Calculated properties

Crystal; Space group; System; Functional; Remark; Result; experiment
UCoC2; P4/nmm; -; the free ion's multiplets; -; free f ion's effective moment at 300 K 3.7 μB; -
Ni3Te2; P21/m, No. 11; -; r²SCAN; -; "density 8.27 g/cm³; energy above competing phases 13 meV/atom; cohesive energy 3.85 eV/atom; states at Fermi level 0.74 per eV per atom"; -
EuLuO2(OH)2; P21/m, No. 11; -; r2SCAN+rVV10; the magnetic order is undecided; net moment 0.75 μB/atom; -
MgPt2Bi2; I4/mmm, No. 139; -; r²SCAN; -; bulk modulus 61 GPa; -
U2Co3Al; P63/mmc, No. 194; -; GGA-PBE; -; volume 14.6 Å³/atom; -
TlAlF4; C2/c, No. 15; -; r²SCAN; -; "density 6.25 g/cm³; energy above competing phases -23 meV/atom; cohesive energy 4.79 eV/atom"; TlAlF4 (tetragonal, P4/mmm): density = 6.09 g/cm³
CNSI; P21, No. 4; -; r2SCAN+D4; -; net moment 0.00 μB/atom; -
Li2O; Fm-3m, No. 225; element: Li, temperature: 600, vacancies: 0; PET-MAD, by classical dynamics; an upper limit; "log10 of Li's tracer diffusion coefficient (or its upper limit) at 600 K in the perfect crystal, in dynamics under a universal potential -8.28 cm²/s; log10 of Li's ionic conductivity (or its upper limit) at 600 K in the perfect crystal, in dynamics under a universal potential -2.89 S/cm"; -